Simulation summary

Fm-3m TiC(100)/Pm-3m TmTl(110) junction / r2SCAN+rVV10 / W_sep 2.24 J/m2 / d_min (film–substrate) 2.34 Å / contact potential across the interface 0.71 eV
Tl(0001)–PbF2(111) (fluorite structure) interface / r2SCAN+rVV10 / equilibrium interface separation d_eq 2.80 Å
P4/mmm TiAlN2(001) [rock salt (100)]/P42/mnm GeO2(100) / r2SCAN+rVV10 with HSE06 band edges (remark: this method failed a lab check: a barrier's change between two metals on one substrate) / electron Schottky barrier 0.07 eV / hole Schottky barrier 3.68 eV
largely disordered Zr3Ti/ZrO2 interface, with 4.5 O/nm² at the interface / r2SCAN meta-GGA (remark: a learned potential made the glass; this method failed its lab check) / Φ_m,eff 3.546 eV